Compound	Symmetry	System	Theory	Remark	Result
orthorhombic Al4WTi (010)	No. 38	film thickness 5.8 Å	r2SCAN+SOC	doubtful: it includes the strain energy of another functional's geometry	surface energy 1.9 J/m²
ScAlO3	R3c	(11-20) surface, 7.5 Å film	DFT-PBE	-	electron affinity 2.6 eV